At the HSE level, MgCu2Te2 (space group R-3m, rhombohedral) shows a formation energy of -0.5 eV/atom.
According to r²SCAN, beta-MoB (space group Cmcm) has a lowest optical phonon at the zone centre (negative if imaginary) of 201.7 cm⁻¹.